Simulation summary

elementary step CHCO* + * → CHC* + O* on Pt(111)
functional: rev-vdW-DF2
remark: this method missed its lab check
E$_{a}$ from the adsorbed reactant: 2.82 eV